Calculated properties

[r²SCAN] Cu2In2MgS5 [Cm, No. 8]: elastic tensor component C44 = 32.2 GPa, elastic tensor component C55 = 31.9 GPa, elastic tensor component C66 = 15.9 GPa, elastic tensor component C15 = -3.4 GPa, elastic tensor component C25 = -6.1 GPa, elastic tensor component C35 = 10.6 GPa
[HSE06 + spin-orbit coupling] Ge2S2Te [Cc, No. 9], p-type carriers: 900 K Seebeck coefficient when doped to 1e+18 carriers per cubic centimeter = 703 uV/K, 900 K Seebeck coefficient when doped to 1e+19 carriers per cubic centimeter = 505 uV/K, 900 K Seebeck coefficient when doped to 1e+20 carriers per cubic centimeter = 310 uV/K, 900 K Seebeck coefficient when doped to 1e+21 carriers per cubic centimeter = 132 uV/K
[HSE06 + spin-orbit coupling] rock-salt NY, free carriers (electrons): maximum power factor divided by relaxation time at 300 K = 9.4 ×10¹⁰ W/(m K² s), maximum power factor divided by relaxation time at 600 K = 25 ×10¹⁰ W/(m K² s), maximum power factor divided by relaxation time at 900 K = 45 ×10¹⁰ W/(m K² s)
[HSE06] Dy2O2(SO4) [C2/c], electrons: 300 K Seebeck coefficient when doped to 1e+18 carriers per cubic centimeter = -509 uV/K, 300 K Seebeck coefficient when doped to 1e+19 carriers per cubic centimeter = -313 uV/K, 300 K Seebeck coefficient when doped to 1e+20 carriers per cubic centimeter = -137 uV/K, 300 K Seebeck coefficient when doped to 1e+21 carriers per cubic centimeter = -36 uV/K
[r2SCAN and r2SCAN+rVV10] GeAsP [C2]: largest electro-optic tensor element rij = 2.22 pm/V, maximum n³r = 60.7 pm/V, maximum electro-optic figure of merit n³r/ε (ε along the field) = 5.99 pm/V
[HSE06 + spin-orbit coupling] O11SrTa4 [P6_322, No. 182], free carriers (electrons): 300 K Seebeck coefficient when doped to 1e+18 carriers per cubic centimeter = -612 uV/K, 300 K Seebeck coefficient when doped to 1e+19 carriers per cubic centimeter = -415 uV/K, 300 K Seebeck coefficient when doped to 1e+20 carriers per cubic centimeter = -226 uV/K, 300 K Seebeck coefficient when doped to 1e+21 carriers per cubic centimeter = -73 uV/K
[r²SCAN] BaO3Sr2 [P-3m1, No. 164]: frequency ω of the strongest infrared-active mode = 177 1/cm, intensity of the strongest IR band = 2577 km/mol, total infrared intensity = 4039 km/mol, ωLO,max = 449 1/cm
[r²SCAN] NbSn2 [Fddd]: unscreened plasma energy ħω_pl = 3.3 eV, rms Fermi velocity √⟨v_F²⟩ = 0.42 ×10⁶ m/s, ħω_ln = 5.9 meV, coupling-weighted RMS phonon energy = 9.9 meV, product λ⟨ω²⟩ of electron-phonon coupling strength and mean-square phonon energy = 130 meV², energy below which phonons contribute 50% of the EPC constant λ = 4.7 meV
[r²SCAN] AgInO4Pd [Imma, No. 74], for T = 600 K: phononic part of the thermal conductivity = 2.1 W/m-K, lattice contribution to thermal conductivity in the isotopically pure limit = 2.1 W/m-K, lattice thermal conductivity κL for 100 nm grains = 1.9 W/m-K, thermal diffusivity α (lattice only) = 0.72 mm²/s, heat capacity at constant volume (Cv) = 2.95 MJ/(m³ K), heat-capacity-weighted anharmonic phonon linewidth as a percentage of frequency = 4.0
[r²SCAN] O9P3Ru [P-1, No. 2], for T = 300 K: phononic part of the thermal conductivity = 5.9 W/m-K, lattice contribution to thermal conductivity in the isotopically pure limit = 5.9 W/m-K, lattice thermal conductivity κL for 100 nm grains = 4.0 W/m-K, thermal diffusivity α (lattice only) = 3.3 mm²/s, heat capacity at constant volume (Cv) = 1.81 MJ/(m³ K), heat-capacity-weighted anharmonic phonon linewidth as a percentage of frequency = 1.3
[r2SCAN+U] MgMnSiO4 [Pnma], at 300 K: median velocity of phonons carrying heat along the best-conducting direction = 2.9 km/s, median τ of heat-carrying phonons along the κ_max direction = 5.8 ps
[r2SCAN + spin-orbit coupling] AsBiSe3 [R3m, No. 160], p-type carriers (remark: The undoped crystal's own electrons and holes change the coefficient by 10 μV/K or more up to 10¹⁹ per cm³ at 600 K and up to 10²⁰ at 900 K, and the second set's often at heavier doping and lower temperature too. Those values, of which some even have their sign reversed, hang on the gap, and on giving electrons and holes the same relaxation time. r2SCAN usually makes a gap too narrow. HSE06 gives these bands a gap of 0.46 eV): 300 K Seebeck coefficient when doped to 1e+18 carriers per cubic centimeter = 505 uV/K, 300 K Seebeck coefficient when doped to 1e+19 carriers per cubic centimeter = 320 uV/K, 300 K Seebeck coefficient when doped to 1e+20 carriers per cubic centimeter = 171 uV/K, 300 K Seebeck coefficient when doped to 1e+21 carriers per cubic centimeter = 46 uV/K